First-principles data

| crystal | space group | case | method | remark | result |
|---|---|---|---|---|---|
| amorphous Al2O3 film surface with an areal OH density of 7.2/nm² | - | reaction [C4H10N]* + MoO2Cl2 → Cl* + [C4H10N]MoO2Cl* at a full inhibitor layer of butylamine (bound by BuNH2 + OH* → C4H10N* + H2O; 3.6 per nm²), less one molecule per cell,, cell footprint 1.11 nm², gas pressure set to 10 Pa | transition-state theory on rev-vdW-DF2//r²SCAN+rVV10 | not checked against measurements; an unconfirmed saddle; one patch of a glass that a learned potential made; other bonds change too; the product can fall back, so it assumes a further step that takes 1 s; the slab has a lower form; with estimated vibrations | lg(r_net / s⁻¹) per site, competing pathways excluded, T = 250 °C -2.4; lg(r_net / s⁻¹) per site, competing pathways excluded, T = 400 °C -2.4; lg(r_net / s⁻¹) per site, competing pathways excluded, T = 550 °C -4.2 |
| L12 InMg3 | Pm-3m, #221 | structure optimized with r2SCAN | LAK | - | ⟨v_F⟩ 12.3 ×10⁵ m/s |
| gas-phase reaction RhCp(vtms)(CO) → RhCp(vtms) + CO | - | vtms: vinyltrimethylsilane | a collision-limit estimate on r²SCAN-D4//PBE0-D3(BJ) | not checked against measurements | log10 k_∞ (s⁻¹), upper bound, 200 °C -4.1; log10 k_∞ (s⁻¹), upper bound, 300 °C -0.3; log10 k_∞ (s⁻¹), upper bound, 400 °C 2.4 |
| F atom loss from gaseous OsO2F2 to form OsO2F | - | - | B2GP-PLYP-D3(BJ)//ωB97X-D3(BJ) | not checked against measurements | bond dissociation energy (BDE) at 0 K 3.39 eV |
| the gas-phase reaction Ti(iBu)Cl3 → TiHCl3 + Me2C=CH2 | - | - | transition-state theory on ωB97M-V//PBE0-D3(BJ) | not checked against measurements; the saddle lies below the separated products | lg(k∞/s⁻¹) at T = 200 °C 0.4; lg(k∞/s⁻¹) at T = 300 °C 2.6; lg(k∞/s⁻¹) at T = 400 °C 4.2 |
| N vacancy with added F near the interface of SiO2 on the polar faces of GaN | - | distance from interface 1 1.3 Å, within GaN, (0001) Ga-face in contact with SiO2 | HSE06 hybrid DFT | one site in one model; its depth differs with its charge; this method missed its lab check | (+2/0) charge transition level above the VBM of GaN 2.12 eV |
| indium phosphide | - | Zn substitutional on In (Zn_In) | DD-RSH-CAM | this method missed its lab check | highest thermodynamically stable charge state 0.00 e; lower limit of the stable charge states -1 e |
| the reaction HI* → H* + I* on Mo(110) precovered with 6.2 I per nm² | - | 1.12 nm² cell | RPBE//rev-vdW-DF2 | - | reverse activation energy relative to the separately adsorbed products 2.16 eV |